Compound  Space group  System  Theory  Calculated direct band gap [eV]
Ba2NF  P-3m1  +3% biaxial strain in the (0001) plane  PBE  1.596